Calculated properties

Ba2Ge2AsP3 in C2 by CAM-B3LYP -> calculated Eg 3.45 eV
BaPd3O4 in Pm-3n by PBEsol+DMFT -> calculated Eg 0.00 eV
Hf4ZrRh (110) in P4/mmm, t_film = 4.5 Å by r²SCAN -> calculated Eg 0.00 eV
SrSiAs2 in I-42d by r²SCAN -> calculated Eg 1.15 eV
Sc5Al3 (100) in I4/mmm, t_film = 6.5 Å by LDA -> calculated Eg 0.00 eV
Sr2SiF8 (001) in C2/m, t_film = 13.1 Å by HSE06 -> calculated Eg 7.25 eV
MgAg4Al2 (0001) in R-3m, t_film = 13.9 Å by PBEsol -> calculated Eg 0.00 eV
Hf2Zr2TiN5 in I4mm, (110) surface, 4.5 Å film by r²SCAN -> calculated Eg 0.00 eV
Ti3Ag in P4/nmm, (100) surface, 8.6 Å film by HSE06 -> calculated Eg 0.00 eV
Hf3PtCu2Zn3 (10-10) in P-62m, t_film = 11.8 Å by GAM -> calculated Eg 0.00 eV
LiCl in P6_3/mmc by r²SCAN -> calculated Eg 7.43 eV; vs experiment: LiCl (rock salt, Fm-3m): band gap = 9.4 eV (mostly low-temperature values)
MgCd4O5 (110) in I4/mmm, t_film = 6.9 Å by HSE06 -> calculated Eg 1.32 eV
Fr2HCl in R-3m by GAM -> calculated Eg 2.53 eV
Rh3Cu7 in C2/m, (110) surface, 3.5 Å film by r²SCAN -> calculated Eg 0.00 eV
Co3SiGe2 in P-3m1 by MS2 -> calculated Eg 0.00 eV
FeRhCo2 (100) in I-4m2, t_film = 3.6 Å by PBEsol -> calculated Eg 0.00 eV